crystal & symmetry & theory & remark & average electron effective mass [m₀] \\
\hline
Ag2BaSiSe4 & I-42m & TASK & - & 0.21 \\
BiCsSTe & R3m & WC & - & 0.16 \\
SnPb3Te4 & R-3m & DFT-PBEsol & doubtful & 0.12 \\
Zn2Sb2O7 & C2/c & DFT (LDA) & - & 0.26 \\
LiYSe2 & P-3m1 & LDA+SOC & - & 0.53 \\
GaCd2LiS4 & I-42m & r²SCAN+D4 & - & 0.23 \\
CaHfIrAl & F-43m & SCAN & - & 0.83 \\
ordered Al0.5Ga0.5Sb0.25As0.75 & Pmm2 & DFT (r2SCAN) & - & 0.15 \\
Ge3Si11 & R3m & AM05 & - & 0.26 \\
BiZn3Ca3P2H3 & R3 & r²SCAN+SOC & - & 0.43 \\
Mg2KInS4 & I-42m & DFT-PBEsol & - & 0.25 \\
YLiOSe & R3m & DFT (r2SCAN) & - & 0.48 \\